According to r²SCAN, hexagonal Zr$_{5}$CAs$_{3}$ (No. 193) has a ratio of absorption cross-section to particle volume for a small sphere suspended in water at wavelengths of 400 to 700 nm of 14 μm²/μm³ and a ratio of absorption cross-section to particle volume for a small sphere suspended in water at wavelengths of 700 to 1350 nm of 4.5 μm²/μm³. According to r²SCAN, orthorhombic CaBaSi$_{2}$ (No. 38) has an average partial charge on barium by Bader partitioning of 1.09 e, an average partial charge on calcium by Bader partitioning of 1.34 e and an average partial charge on silicon by Bader partitioning of -1.22 e. According to HSE06, trigonal VNb$_{2}$Te$_{4}$Se$_{2}$ (No. 156) has a theoretical band gap of 0.00 eV. At the r²SCAN level, hexagonal Ag$_{5}$Mg (No. 189) shows a B$_{0}$ of 93 GPa. According to r²SCAN, BaSrBiSbO6 (P-1) has a 5p orbital population per Ba atom (occupied states) of 5.9, a VBM-referenced center of mass of the occupied Ba 5p partial DOS of -11.47 eV, a 6s orbital population per Bi atom (occupied states) of 1.8, a VBM-referenced center of mass of the occupied Bi 6s partial DOS of -8.29 eV, a 6p orbital population per Bi atom (occupied states) of 1.3 and a VBM-referenced center of mass of the occupied Bi 6p partial DOS of -4.56 eV. At the r²SCAN level, rhombohedral Cr$_{2}$ZnSrO$_{8}$ (No. 148) shows an energy offset between the first and second valence bands of 0.01 eV. According to r²SCAN, La2MgZnSe5 (Cmc21) has an average partial charge on lanthanum by Bader partitioning of 1.87 e, an average partial charge on magnesium by Bader partitioning of 1.68 e, an average partial charge on zinc by Bader partitioning of 0.79 e and an average partial charge on selenium by Bader partitioning of -1.24 e. According to r2SCAN shifted to the HSE06 gap, Li6HfTi2N6 (P-3) has an ordinary-ray index of refraction at a wavelength of 589 nm of 3.01 and a n$_{c}$(589 nm) of 2.45.